Calculated properties

## TiSe₅ [Cmcm, No. 63], under 0.5 GPa
r2SCAN+D3(BJ) results
maximum first-shell bond length around selenium: 2.923 angstrom
change in cell volume: -1.675 %

## MoMnIrGe [F4̄3m, No. 216], uniaxial strain ∥ [001]: +1%
DFT-PBEsol results
remark: doubtful
V/N: 13.7 A^3/atom

## NbPt₆Zn [Amm2, No. 38]
MS-B86bl results
mean density of states in a window of roughly ±0.4 eV centred on EF: 0.460 states/eV per atom

## CoPd₅ [Cmmm, No. 65]
WC results
mean density of states in a window of roughly ±0.2 eV centred on EF: 1.394 states/eV per atom
electron spin polarization in an energy window around EF: -55.07 %
maximum site-projected spin moment: 2.196 μ_B

## Ba₂MgAgAl₄ [C2/m, No. 12], uniaxial strain ∥ [010]: -0.8%
DFT-PBEsol results
mean density of states in a window of roughly ±0.2 eV centred on EF: 0.695 states/eV per atom
total energy per atom referenced to zero strain: 0.321 meV atom⁻¹
longitudinal stress in uniaxial tension (+) or compression (−): -0.484 GPa

## OsGaO4 [P21/c]
MACE-MPA-0 (machine-learned potential) results
incompressibility: 172 GPa

## W₂SnS₆ [P3m1, No. 156], -3% biaxial strain parallel to (0001)
vdW-DF2 results
mean density of states in a window of roughly ±0.2 eV centred on EF: 0.122 states/eV per atom

## Cs₂LiCrF₆ [P3̄m1, No. 164]
DFT-PBEsol results
density: 4.371 g/cc
average nearest-neighbor distance: 2.161 angstrom
cell parameter a: 6.165 angstrom
c-axis lattice parameter: 5.064 angstrom
⟨d⟩ from the Cr site to its 6 NNs: 1.912 angstrom
measured: a = 6.248, c = 5.106 Å (2L elpasolite, Cs2LiGaF6 type)

## CuZr [Cmcm, No. 63]
DFT (LDA) results
remark: doubtful: it includes the strain energy of another functional's geometry
energy relative to the Cm phase: 6.43 meV atom⁻¹

## NbWRu2Rh2 [Imm2]
DFT-HSE06 results
mean density of states in a window of roughly ±0.2 eV centred on EF: 0.809 states/eV per atom

## Hf₄CN₃ [C2/c, No. 15], shear strain of +4.5% between the [010] and [100] directions
LAK results
calculated band gap: 0.00 eV

## CeY₃Rh₄P₄ [C2, No. 5], under biaxial strain of +2% in the (001) plane, other dimensions fixed
DFT-HSE06 results
calculated band gap: 0.00 eV